Calculated properties

At the DFT (r2SCAN) level, RaHfSi3O9 (#188) shows a minimum silicon–oxygen bond distance d_min of 1.61 Å, a minimum hafnium–oxygen bond distance d_min of 2.07 Å and a minimum radium–oxygen bond distance d_min of 2.85 Å.
At the r2SCAN+rVV10 level, In2SnI8 (#12) shows a ⟨q_Bader⟩(In) of 1.14 e, a ⟨q_Bader⟩(Sn) of 0.98 e and a ⟨q_Bader⟩(I) of -0.41 e.
According to r2SCAN+rVV10, C10H4N2S6 (#2) has a S 3p orbital occupancy per atom of 3.7 and a VBM-referenced center of mass of the occupied S 3p partial DOS of -4.89 eV.
According to DFT (r2SCAN), PbLa3O6 (#148) has a conduction-band density-of-states effective mass of 1.7 m_e, an effective conduction band density of states (300 K) of 5.5e+19 cm^-3, a CB1–CB2 separation of 1.10 eV, a hole effective mass of 8.0 m_e, a mdh* of 13 m_e and a 300 K effective density of valence-band states NV of 1.1e+21 cm^-3.
According to DFT (r2SCAN), Au5Al3 (#123) has a formation energy from the elements of -0.31 eV/atom.
At the DFT (r2SCAN) level, La4IrPt (#12) shows a DOS at EF with SOC of 0.90 per eV per atom and a cohesive energy Ec including the spin-orbit interaction of 5.25 eV/atom.
At the r2SCAN+rVV10 level, Au2SnF8 (#2) shows a minimum gold–fluorine bond distance d_min of 1.90 Å and a minimum tin–fluorine bond distance d_min of 1.91 Å.
According to DFT (r2SCAN), BaPt2Ge (#62) has a product of resistivity and electron mean free path along the least favourable axis of 53.7 ×10⁻¹⁶ Ω m².
According to r2SCAN+rVV10, CsHg3Br7 (#12) has a Cs 5p orbital occupancy per atom of 6.0, a VBM-referenced center of mass of the occupied Cs 5p partial DOS of -6.76 eV, a Hg 5d orbital occupancy per atom of 9.9, a VBM-referenced center of mass of the occupied Hg 5d partial DOS of -5.82 eV, a Br 4p orbital occupancy per atom of 5.5 and a VBM-referenced center of mass of the occupied Br 4p partial DOS of -1.58 eV.
At the DFT (r2SCAN) level, Cr2PdC (#160) shows a CIE L* of 78, an a* (CIELAB colour) of 3, a b* coordinate in CIELAB colour space of 1 and a C* (CIELAB color) of 3.
At the DFT (r2SCAN) level, DyErO2S (#156) (remark: 4f levels left out) shows an E_hull of 1 meV per atom and a density ρ of 8.14 g cm⁻³.
According to DFT (r2SCAN), Pd8Al2Sn (Immm) has a formation energy from the elements of -0.60 eV/atom.
At the DFT (r2SCAN) level, the 119Sn Mössbauer resonance in LaCuSnSe3 (#62) shows an isomer shift at Sn nuclei (CaSnO3 or SnO2 standard) of 3.69 mm/s, a ΔEQ(Sn) of -0.63 mm/s, an EFG Vzz (Sn) of 6.90 ×10²¹ V/m² and an asymmetry parameter η of the Sn EFG tensor of 0.80.
At the r2SCAN + spin-orbit coupling level, ZrMnRh4Zn2 (#123) shows a magnetic anisotropy energy density of 0.60 MJ/m³ and an E_MCA of 0.43 meV per magnetic atom.
At the DFT (r2SCAN) level, Sc3Au2Zn (#123) shows a CIE L* of 69, an a* (CIELAB colour) of 7, a b* coordinate in CIELAB colour space of 6 and a C* (CIELAB color) of 9.
At the r2SCAN+U level, RbNpCl5 (#15) shows a computed smallest direct gap of 2.25 eV and a computed Eg (with SOC) of 2.12 eV.